First-principles data

r²SCAN predicts that Ba<sub>3</sub>NP in Pm-3m has a volume of 31 Å³/atom.